DFT results

At the r2SCAN+rVV10 level, monoclinic (P21/c) Hf0.5Zr0.5O2 with V on 6.25% of the cation sites and N on 3.12% of the anion sites (stress-free, one quasi-random Hf15Zr15V2O62N2 cell) shows an effective coordination number of V of 3.1, a mean bond length of V of 1.771 Å, an effective coordination number of Hf of 6.7, a mean bond length of Hf of 2.128 Å, an effective coordination number of Zr of 6.7 and a mean bond length of Zr of 2.137 Å.
At the r2SCAN+rVV10 level, anatase TiO2 with 2 V for Ti and 2 N for O in 8 formula units (lowest arrangement found, stress-free, space group P21) (remark: not checked against measurements) shows an effective coordination number of V of 4.3, a largest displacement of V from its ideal site of 0.31 Å, a largest displacement of O from its ideal site of 0.07 Å and a largest displacement of N from its ideal site of 0.21 Å.